{"formula": "α-cristobalite SiO2(101) surface with 4.9 single silanol groups per nm²", "case": "O atom (in Cl3HHfInO2; bonded to H and In; accepting an H bond from O) of the adsorbed product of the step In-O-H* + HfCl4 → In-O-HfCl3* + HCl (earlier: InMe3 binds at O-H and loses Me as CH4, then H2O replaces the grafted group's Me with OH, releasing CH4 (twice)), coverage 0.61 × 10¹⁴ cm⁻²", "xc": "PBEsol ΔSCF on r2SCAN+rVV10 geometries", "remark": "its lab check passed, but had no case like this; the product may have lower forms", "BE(O 1s) relative to E_vac of the surface prior to adsorption (single-line experimental calibration) [eV]": 537.79, "O 1s BE shift from the substrate signal [eV]": -0.15}
{"formula": "gas-phase reaction Sc(SMe)3 → Sc(SMe)2 + SMe", "xc": "a collision-limit estimate on PBE0-D3(BJ)", "remark": "not checked against measurements", "log10 of the upper limit to the high-pressure-limit rate constant (s⁻¹) at 200 °C": -21.5, "log10 of the upper limit to the high-pressure-limit rate constant (s⁻¹) at 300 °C": -14.5, "log10 of the upper limit to the high-pressure-limit rate constant (s⁻¹) at 400 °C": -9.6}
{"formula": "AbA-BcB-stacked parallel H-MoTe2 bilayer", "case": "biaxial strain of -4%, stacking sequence read from the bottom up, capital letters denote anions", "xc": "r2SCAN+rVV10", "remark": "not checked against measurements", "valence band maximum relative to the vacuum above (at M) [eV]": -4.895, "VBM weight on layer 1 from the bottom [%]": 37, "VBM weight on layer 2 from the bottom [%]": 63, "vacuum-aligned CBM at fractional position 0.58 along Γ→K (top-side vacuum reference) [eV]": -3.901, "CBM weight on layer 1 from the bottom [%]": 56, "CBM weight on layer 2 from the bottom [%]": 44}
{"formula": "vacancy-compensated La-doped Hf0.5Zr0.5O2 (monoclinic, P21/c) with 6.25% La on cation sites and 1.56% vacancies on O sites", "case": "film constrained in plane to the (111) net of the polar phase, biaxially strained by +2%, own lowest-energy orientation, alloy modeled by one Hf15Zr15La2O63 SQS", "xc": "HSE06 on r2SCAN+rVV10 geometries", "remark": "not checked against measurements", "computed bandgap energy (counting any defect levels) [eV]": 5.07}
{"formula": "bare (0001)-oriented ruthenium surface", "case": "N atom (bonded to 2 C and Hf, and to Ru of the surface; one of 3 alike) of intact adsorbed Hf(NMe2)4, coverage 0.99 × 10¹⁴ cm⁻²", "xc": "PBEsol ΔSCF on r2SCAN+rVV10 geometries", "remark": "not checked against measurements", "binding-energy shift ΔE_B of the N 1s level from that of N bound to 2 C and Hf in gaseous Hf[N(CH3)2]4 after addition of the adsorbate-free surface's work function φ [eV]": 0.87}
{"formula": "zinc-blende SiGe", "case": "boron–antimony defect pair (B_Si–Sb_Si), atomically ordered alloy, global-minimum geometry for each charge state q", "xc": "DFT-HSE06", "remark": "not checked against measurements", "lowest eigenvalue of the elastic dipole tensor in charge state 0 (positive for lattice expansion) [eV]": -2.9, "median of the three elastic dipole tensor eigenvalues for the defect with charge 0 (positive when the crystal tends to expand) [eV]": -2.8, "largest eigenvalue of the defect force-dipole tensor at charge 0 (positive when the defect expands the lattice) [eV]": -2.1}
{"formula": "tetragonal P4mm PbTiO3(001) ferroelectric capacitor with Al(001) electrodes under short-circuit boundary conditions", "case": "17 cation planes thick, ending in TiO2, fcc Al strained to fit the film, abrupt single-domain model", "xc": "r2SCAN+rVV10", "remark": "this method missed its lab check; sensitive to the k-mesh; carriers spilled into the film in r2SCAN+rVV10, so barriers and fields reflect a pinned band edge, not the interface; includes any change in the interface's bonding", "electron barrier change ΔΦ_n upon polarization switching (away from the electrode minus toward it) [eV]": 0.16, "ferroelectric modulation of the electron barrier height after scaling to a thick film (polarisation away from minus towards the electrode) [eV]": 0.17, "screening length λ_eff [Å]": 0.008}
{"formula": "non-crystalline In–Ga–Zn oxide with [In]:[Ga]:[Zn] = 1:1:2", "case": "Zn atom (bonded to 5 O; 2.82 Å from the defect) at interstitial H (charge -1; as a hydroxyl; nearest metals Zn at 2.3 Å, In at 2.5 Å, In at 2.8 Å, Zn at 2.8 Å and Ga at 3.1 Å)", "xc": "LAK on r2SCAN geometries", "remark": "such values missed their lab check; a learned potential made the glass; it may ionize in a larger cell; metals trap two of the electrons, and in HSE06 such forms are almost never as stable as charge +1; includes a lasting rearrangement of the glass", "QCC C_Q for Zn-67 [MHz]": 16.2}
{"formula": "amorphous In-Ga-Zn oxide (In:Ga:Zn = 3:1:2)", "case": "O atom (bonded to 1 Ga and 3 Zn; to 1 Ga and 2 Zn without the defect; 3.97 Å from the defect) at an O vacancy (charge 0; the missing O was bonded to 1 In and 3 Zn; nearest metals In at 1.7 Å, Zn at 2.0 Å, Zn at 2.3 Å, Zn at 2.5 Å and Zn at 3.4 Å)", "xc": "DFT-r2SCAN", "remark": "not checked against measurements; a learned potential made the glass; it may ionize in a larger cell; with the core hole its sign may differ", "initial-state O 1s binding energy relative to the average for oxygen in the defect-free film [eV]": 0.50, "defect-induced initial-state shift in the O 1s binding energy of the same atom [eV]": 0.38}
{"formula": "amorphous InGaZnO4 with a low mass density of 4.75 g cm⁻³", "case": "O atom (bonded to 1 In, 1 Ga and 1 Zn; 3.87 Å from the defect) at interstitial H (charge -1; as a hydroxyl; nearest metals In at 2.5 Å, Zn at 2.6 Å, In at 2.8 Å, Zn at 2.8 Å and Zn at 2.8 Å)", "xc": "DFT-r2SCAN", "remark": "not checked against measurements; a learned potential made the glass; metals trap two of the electrons, and in HSE06 such forms are almost never as stable as charge +1; includes a lasting rearrangement of the glass; without the cell's charged background, about 0.2 eV higher per unit of positive charge; with the core hole its sign may differ", "initial-state O 1s binding energy relative to the average for oxygen in the defect-free film [eV]": -0.65, "defect-induced initial-state shift in the O 1s binding energy of the same atom [eV]": -0.62}
{"formula": "SiH4* on Ni–Si-terminated NiSi(111) with 1.3 preadsorbed Cp groups per nm²", "case": "A = 1.54 nm²", "xc": "rev-vdW-DF2", "remark": "an adsorbed state may be short-lived", "Bader charge on the adsorbate (net) [e]": -0.02, "change in surface work function after adsorption [eV]": 0.02, "highest harmonic wavenumber of the adsorbate [cm-1]": 2182}
{"formula": "interstitial O at the Σ5 (310)[001] symmetric tilt grain boundary in CsCl-type RuAl", "case": "most stable interstitial site, one solute atom per 0.84 nm²", "xc": "DFT-r2SCAN", "remark": "not checked against measurements", "energy of the segregated solute minus that of the solute at an interstitial site in bulk RuAl [eV]": -1.70}
{"formula": "wurtzite cadmium(II) sulfide", "case": "silver atom occupying a cadmium lattice site", "xc": "r2SCAN+rVV10", "number of unpaired electrons in the 0 charge state": 1, "number of unpaired electrons in the -1 charge state": 0.0}
{"formula": "perovskite phase of NaTaO3", "case": "(001) film at -3% biaxial strain, space group Pna21, pseudocubic axes a ≤ b", "xc": "r2SCAN+rVV10", "remark": "this method missed its lab check; the cell is polar, so this may be a frozen ferroelectric's response; r2SCAN+rVV10 missed a lab check of how strain shifts anatase's soft mode; the soft mode is very sensitive to the pseudopotentials", "soft TO mode frequency for E ∥ a [cm-1]": 99, "soft-mode wavenumber along b [cm-1]": 99, "soft-mode frequency along the c axis [cm-1]": 64, "soft-mode share of the a-axis lattice permittivity": 0.25, "fractional soft-mode contribution to ε_ion along b": 0.25, "relative weight of the soft mode in the phonon part of the permittivity (E ∥ c)": 0.61}
{"formula": "glassy AlF3", "case": "ligand transfer F* + SiHCl(CH3)2 → Cl* + SiHF(CH3)2, which hands Cl to a top Al atom (originally bonded to 5 F), cell area 1.39 nm²", "xc": "rev-vdW-DF2//r2SCAN+rVV10", "remark": "r2SCAN+rVV10 missed its lab check on barriers; a higher saddle may lie on the way; one site of one small amorphous model; the barrier may be largely the molecule's release from another site", "activation energy from the adsorbed state [eV]": 1.28, "energy of the TS referenced to the separated reactants [eV]": 0.27, "reverse activation energy from the adsorbed products [eV]": 0.68}
{"formula": "amorphous In-Zn oxide (In:Zn = 5:1)", "case": "Zn atom (bonded to 5 O; 3.78 Å from the defect) at interstitial H (charge +1; as a hydroxyl; nearest metals In at 2.4 Å, Zn at 2.5 Å, In at 2.6 Å, Zn at 2.9 Å and In at 3.2 Å)", "xc": "DFT-r2SCAN", "remark": "such values missed their lab check; a learned potential made the glass", "QCC C_Q for Zn-67 [MHz]": -17.7, "quadrupole asymmetry parameter η": 0.14}
{"formula": "the gas-phase dissociative electron attachment e⁻ + TaCl5(NCMe) → TaCl4(NCMe)⁻ + Cl", "case": "NCMe: acetonitrile", "xc": "B2GP-PLYP-D3(BJ)//ωB97X-D3(BJ)", "remark": "not checked against measurements", "thermochemical onset at 0 K [eV]": 2.15}
{"formula": "Zn2Sr", "sg": "No. 74", "case": "structure optimized with r2SCAN, axes chosen so that b > c > a", "xc": "LAK + Boltzmann transport with a constant mean free path", "remark": "not checked against measurements", "[ρ(B) − ρ(0)]/ρ(0) (orbital, B ⊥ J, mean of three axes, Bλ = 100 T nm) [%]": 2.8, "[ρ(B) − ρ(0)]/ρ(0) (orbital, B ⊥ J, mean of three axes, Bλ = 1000 T nm) [%]": 66, "orbital Δρ/ρ (B ∥ I, three-axis average, Bℓ = 100 T nm) [%]": 1.5, "orbital Δρ/ρ (B ∥ I, three-axis average, Bℓ = 1000 T nm) [%]": 22}
{"formula": "gas-phase reaction SiI3N(CH3)2 → SiIN(CH3)2 + I2", "xc": "transition-state theory on ωB97M-V//PBE0-D3(BJ) with Lindemann falloff", "remark": "this method missed its lab check on main-group rates; the program warned about an electronic state", "log10 k(T, p) in s⁻¹ for T = 300 °C, p = 100 Pa, bath gas N2": -12.4}
{"formula": "gas-phase dissociative electron attachment e⁻ + BMe(NMe2)2 → B(NMe2)2⁻ + CH3", "xc": "B2GP-PLYP-D3(BJ)//ωB97X-D3(BJ)", "remark": "not checked against measurements", "thermochemical onset at 0 K [eV]": 4.34}
{"formula": "amorphous ternary oxide containing indium and gallium in a mole ratio of 1 to 1", "case": "O atom (neighbours In at 2.05 Å (which has 6 O), In at 2.05 Å (4 O), In at 2.14 Å (7 O), Ga at 2.25 Å (5 O); 3.05 Å from the defect) at an O vacancy (charge +1; the missing O was bonded to 3 In; nearest metals In at 2.0 Å, In at 2.0 Å, In at 2.4 Å, Ga at 3.2 Å and In at 3.5 Å)", "xc": "LAK on r2SCAN geometries", "remark": "a learned potential made the glass; this form is never the stable one in HSE06", "N_s↑ − N_s↓ in the atom's PAW sphere [electrons]": 0.006, "on-site p spin magnetisation within the PAW radius [electrons]": 0.053}
{"formula": "gas-phase reaction Al(MeCp)(CH3)2 → Al(CH3)2 + MeCp", "xc": "rev-vdW-DF2//PBE0-D3(BJ)", "remark": "not checked against measurements", "ΔH_298K of reaction [kJ/mol]": 301.4}
{"formula": "beta-Si3N4", "sg": "P63/m", "case": "C on N's site next to interstitial H, charge -1, spin 1/2, on the N site with 3 Si at a mean 1.74 Å, about Cs symmetry, nucleus: N with 3 Si at 1.71 to 1.74 Å, 1.74 Å from the atom with the most spin, mean of 2 alike, the lower in isotropic coupling's size of 2 such", "xc": "DFT-HSE06", "remark": "this charge is never the stable one", "spin-up minus spin-down p occupation in the atom's PAW sphere [electrons]": 0.009}
{"formula": "amorphous ternary oxide containing indium and zinc in a mole ratio of 1 to 5", "case": "In atom (neighbours O at 2.13, 2.15, 2.18, 2.18, 2.22 and 2.24 Å; nearest metal Zn at 2.97 Å; 2.58 Å from the defect) at interstitial H (charge 0; as H on metal; nearest metals Zn at 1.7 Å, Zn at 2.2 Å, Zn at 2.6 Å, In at 2.6 Å and Zn at 2.6 Å)", "xc": "HSE06 on r2SCAN geometries", "remark": "a learned potential made the glass; this form is never the stable one in HSE06", "N_s↑ − N_s↓ in the atom's PAW sphere [electrons]": -0.003, "on-site p spin magnetisation within the PAW radius [electrons]": -0.003, "l = 2 spin population in the atom's PAW augmentation sphere [electrons]": -0.001}